Calculated properties

- pseudowollastonite-type SrSiO$_3$(110) surface: r²SCAN surface energy 0.86 J/m2
- Ca2FeAlO5 (space group Ima2), (211) surface: r²SCAN surface energy 1.38 J/m2
- Sr$_3$(BO$_3$)$_2$(01-15) surface (space group R-3c, rhombohedral): r²SCAN surface energy 0.80 J/m2
- TiMoB (titanium molybdenum boride) (space group Cmcm, orthorhombic), (111) face: r²SCAN surface energy 2.89 J/m2
- GaAl$_3$N$_4$ (gallium aluminum nitride) (space group Pm, monoclinic), (001) face: r²SCAN surface energy 2.17 J/m2
- Ag4(SO4)Te (space group P213), (100) surface: r²SCAN surface energy 0.32 J/m2
- CaPrNi$_2$O$_6$ (calcium praseodymium nickel oxide) (space group P2$_1$/m, monoclinic), (100) face: r²SCAN surface energy 1.40 J/m2
- delta-TaN (space group Fm-3m), (311) surface: r²SCAN (remark: perhaps lowered by a distortion) surface energy 1.20 J/m2
- spinel Ni$_2$GeO$_4$(100) surface: r2SCAN+U surface energy 1.66 J/m2
- FeGe (space group C2/m), (201) surface: r²SCAN surface energy 1.33 J/m2
- Ta3Mn7FeAl (space group P3m1), (0001) surface: r²SCAN surface energy 2.18 J/m2
- MgTeO$_4$(001) surface (space group P2$_1$/c, monoclinic): r²SCAN surface energy 1.16 J/m2
- Na$_2$PdS$_2$ (sodium palladium sulfide) (space group Cmc2$_1$, orthorhombic), (010) face: r2SCAN+rVV10 surface energy 0.70 J/m2
- K$_5$Te$_3$ (potassium telluride) (space group I4/m, tetragonal), (321) face: r²SCAN surface energy 0.26 J/m2
- Ba$_3$MgO$_4$ (barium magnesium oxide) (space group Amm2, orthorhombic), (010) face: r²SCAN (remark: perhaps lowered by a distortion) surface energy 0.45 J/m2
- Sr2Ag2O5 (space group Pna21), (010) surface: r2SCAN+U+rVV10 surface energy 0.92 J/m2